r²SCAN gives the (101̄) facet of monoclinic WNiP₆ (space group C2/m) (remark: perhaps lowered by a distortion) a γ_surf of 0.56 J m⁻².
r²SCAN+rVV10 predicts that the (0001) facet of hexagonal Mo₃N₄ (space group P6₃/mmc) has a γ_surf of 1.53 J m⁻².
r²SCAN+rVV10 predicts that the (221) facet of cubic In₃Bi (space group Pm3̄m) (remark: perhaps lowered by a distortion) has a γ_surf of 0.47 J m⁻².
r²SCAN gives the (211) surface of Rh2MnPb (space group Fm-3m) a γ_surf of 1.48 J m⁻².
r²SCAN+rVV10 gives the (111) facet of orthorhombic Rb₄NaVWO₄F₈ (space group Pmm2) a γ_surf of 0.38 J m⁻².
r²SCAN predicts that the (010) facet of orthorhombic Zr₆CuAu₂ (space group Fmmm) has a γ_surf of 1.71 J m⁻².
r²SCAN+U predicts that the (303̄1) facet of 2H-barium nickelate (space group P6₃/mmc) (spin polarization neglected) (remark: may be polar) has a γ_surf of 1.09 J m⁻².
r²SCAN predicts that the (0001) facet of rhombohedral AcB₂C (space group R3̄m) has a γ_surf of 1.31 J m⁻².
r²SCAN predicts that the (310) facet of tetragonal Hf₃Ge (space group P4₂/n) has a γ_surf of 2.03 J m⁻².
r²SCAN gives the (310) facet of cubic NaWO₃ (space group Pm3̄m) a γ_surf of 1.24 J m⁻².
r²SCAN predicts that the (101) facet of cherepanovite (rhodium monoarsenide) has a γ_surf of 0.91 J m⁻².
r²SCAN gives the (120) facet of monoclinic La₂CuAlO₆ (space group P2₁/c) a γ_surf of 1.47 J m⁻².
r²SCAN predicts that the (0001) facet of trigonal ScZr₃C₃Cl₂ (space group P3m1) has a γ_surf of 0.06 J m⁻².
r²SCAN gives the (112) surface of NaLiCa2Lu2Si2O8F4 (space group I41/acd) a γ_surf of 1.36 J m⁻².
r²SCAN predicts that the (0001) surface of ZrFe3 (space group R-3m) has a γ_surf of 2.33 J m⁻².
r²SCAN+rVV10 predicts that the (101) facet of orthorhombic calcium scandate (space group Pnma) has a γ_surf of 1.71 J m⁻².
r²SCAN predicts that the (110) facet of tetragonal titanium diphosphide (space group I4/mcm) has a γ_surf of 1.23 J m⁻².
r²SCAN+rVV10 predicts that the (0001) facet of hexagonal CeThO₄ (space group P6₃mc) (remark: may be polar) has a γ_surf of 0.64 J m⁻².
r²SCAN predicts that the (213) facet of tetragonal Rh₂ZrSn (space group I4/mmm) has a γ_surf of 1.64 J m⁻².
r²SCAN gives the (100) facet of orthorhombic Zr₃O₃N₂ (space group Cmc2₁) a γ_surf of 1.19 J m⁻².
r²SCAN+rVV10 gives the (10-11) surface of GeS2 (space group R-3m) a γ_surf of 0.30 J m⁻².
r²SCAN+rVV10 gives the (100) surface of Mg3Zn12GeF32 (space group C2) a γ_surf of 0.82 J m⁻².
r²SCAN predicts that the (100) facet of orthorhombic Y₃Pd₃Ga₈ (space group Immm) has a γ_surf of 1.36 J m⁻².
r²SCAN predicts that the (100) facet of pyrope (Mg₃Al₂Si₃O₁₂) (remark: may be polar) has a γ_surf of 1.94 J m⁻².